Simulation summary

- barium silver indium oxide (Ba$_{2}$AgInO$_{4}$) (P4/mmm, #123): DFT-r2SCAN atomic volume 19 Å3/atom
- zirconium nickel silicide (Zr$_{2}$Ni$_{3}$Si$_{4}$) (Cmce, #64): DFT-r2SCAN atomic volume 14 Å3/atom
- calcium hafnium nitride (CaHf$_{3}$N$_{4}$) (P6$_{3}$/mmc, #194): DFT-PBEsol atomic volume 12 Å3/atom
- Zr3CdO (Cmcm): DFT-r2SCAN atomic volume 18 Å3/atom
- cadmium beryllium sulfide (Cd$_{3}$BeS$_{4}$) (P$\bar{4}$3m, #215): r²SCAN+rVV10 atomic volume 22 Å3/atom
- barium lutetium tungsten oxide (BaLu$_{7}$W$_{8}$O$_{32}$) (P1, #1): r²SCAN+U atomic volume 12 Å3/atom
- Mg-Nb-Rh compound Mg$_{5}$NbRh$_{6}$ (Cmmm, #65): DFT-r2SCAN atomic volume 15 Å3/atom
- CeAsS (Pnma): DFT-r2SCAN atomic volume 23 Å3/atom